DFT results

1. r-BS (R-3m), at 600 K: r²SCAN+rVV10 frequency below which phonons contribute 50% of κ_L in 100 nm grains 190 1/cm, frequency below which phonons contribute 90% of κ_L in 100 nm grains 326 1/cm
2. tetragonal ZnMn2O4 (zinc manganese oxide) (I41/amd), at 600 K: r²SCAN+U frequency below which phonons contribute 50% of κ_L in 100 nm grains 91 1/cm, frequency below which phonons contribute 90% of κ_L in 100 nm grains 350 1/cm
3. cubic BaGd2O4 (Fd-3m), at 300 K: DFT-r2SCAN frequency below which phonons contribute 50% of κ_L in 100 nm grains 55 1/cm, frequency below which phonons contribute 90% of κ_L in 100 nm grains 141 1/cm
4. inverse spinel cupric ferrite (Imma), at 600 K: r²SCAN+U frequency below which phonons contribute 50% of κ_L in 100 nm grains 89 1/cm, frequency below which phonons contribute 90% of κ_L in 100 nm grains 264 1/cm
5. Cu2CdSiSe2S2 (Fmm2), at 300 K: DFT-r2SCAN frequency below which phonons contribute 50% of κ_L in 100 nm grains 41 1/cm, frequency below which phonons contribute 90% of κ_L in 100 nm grains 81 1/cm
6. MgAs2O4 (P42/mbc), at 300 K: DFT-r2SCAN frequency below which phonons contribute 50% of κ_L in 100 nm grains 74 1/cm, frequency below which phonons contribute 90% of κ_L in 100 nm grains 367 1/cm
7. orthorhombic ScOCl (scandium oxide chloride) (Pmmn), at 600 K: r²SCAN+rVV10 frequency below which phonons contribute 50% of κ_L in 100 nm grains 145 1/cm, frequency below which phonons contribute 90% of κ_L in 100 nm grains 450 1/cm
8. Sr3ScRhO6 (R-3c), at 600 K: DFT-r2SCAN frequency below which phonons contribute 50% of κ_L in 100 nm grains 94 1/cm, frequency below which phonons contribute 90% of κ_L in 100 nm grains 290 1/cm
9. monoclinic AuGeAs (C2), at 600 K: DFT-r2SCAN frequency below which phonons contribute 50% of κ_L in 100 nm grains 52 1/cm, frequency below which phonons contribute 90% of κ_L in 100 nm grains 105 1/cm
10. monoclinic HfZrO4 (hafnium zirconate) (P21/c), at 300 K: DFT-r2SCAN frequency below which phonons contribute 50% of κ_L in 100 nm grains 112 1/cm, frequency below which phonons contribute 90% of κ_L in 100 nm grains 285 1/cm
11. rhombohedral NaBa3SbO6 (R-3c), at 600 K: DFT-r2SCAN frequency below which phonons contribute 50% of κ_L in 100 nm grains 55 1/cm, frequency below which phonons contribute 90% of κ_L in 100 nm grains 204 1/cm
12. orthorhombic Ba3AlAs3 (Cmce), at 300 K: r²SCAN+rVV10 frequency below which phonons contribute 50% of κ_L in 100 nm grains 32 1/cm, frequency below which phonons contribute 90% of κ_L in 100 nm grains 84 1/cm
13. NdHo3S6 (P21/m), at 300 K: DFT-r2SCAN frequency below which phonons contribute 50% of κ_L in 100 nm grains 58 1/cm, frequency below which phonons contribute 90% of κ_L in 100 nm grains 113 1/cm
14. orthorhombic RbCuHfSe2S (Cmcm), at 300 K: DFT-r2SCAN frequency below which phonons contribute 50% of κ_L in 100 nm grains 52 1/cm, frequency below which phonons contribute 90% of κ_L in 100 nm grains 128 1/cm
15. triclinic Y4Zr3O12 (P1), at 300 K: DFT-r2SCAN frequency below which phonons contribute 50% of κ_L in 100 nm grains 71 1/cm, frequency below which phonons contribute 90% of κ_L in 100 nm grains 222 1/cm
16. K2MgZn2Se4 (C2/m), at 300 K: r²SCAN+rVV10 frequency below which phonons contribute 50% of κ_L in 100 nm grains 57 1/cm, frequency below which phonons contribute 90% of κ_L in 100 nm grains 170 1/cm
17. orthorhombic RbY2CuS4 (Cmcm), at 300 K: DFT-r2SCAN frequency below which phonons contribute 50% of κ_L in 100 nm grains 60 1/cm, frequency below which phonons contribute 90% of κ_L in 100 nm grains 131 1/cm
18. monoclinic NaTiO(PO4) (P21/c), at 300 K: DFT-r2SCAN frequency below which phonons contribute 50% of κ_L in 100 nm grains 141 1/cm, frequency below which phonons contribute 90% of κ_L in 100 nm grains 716 1/cm
19. double perovskite Ba2ScTaO6, at 600 K: DFT-r2SCAN frequency below which phonons contribute 50% of κ_L in 100 nm grains 100 1/cm, frequency below which phonons contribute 90% of κ_L in 100 nm grains 319 1/cm
20. phenakite-type lithium selenate, at 600 K: DFT-r2SCAN frequency below which phonons contribute 50% of κ_L in 100 nm grains 49 1/cm, frequency below which phonons contribute 90% of κ_L in 100 nm grains 160 1/cm
21. monoclinic Ca2Ag3TaO6 (C2/m), at 600 K: DFT-r2SCAN frequency below which phonons contribute 50% of κ_L in 100 nm grains 100 1/cm, frequency below which phonons contribute 90% of κ_L in 100 nm grains 242 1/cm
22. BaVO2(PO4) (P21/c), at 300 K: DFT-r2SCAN frequency below which phonons contribute 50% of κ_L in 100 nm grains 51 1/cm, frequency below which phonons contribute 90% of κ_L in 100 nm grains 211 1/cm
23. tetragonal Sr2Ca2BiSbO (I4mm), at 300 K: r²SCAN+rVV10 frequency below which phonons contribute 50% of κ_L in 100 nm grains 61 1/cm, frequency below which phonons contribute 90% of κ_L in 100 nm grains 215 1/cm
24. monoclinic Ti3O5 (trititanium pentaoxide) (C2/m), at 600 K: r²SCAN+U frequency below which phonons contribute 50% of κ_L in 100 nm grains 115 1/cm, frequency below which phonons contribute 90% of κ_L in 100 nm grains 376 1/cm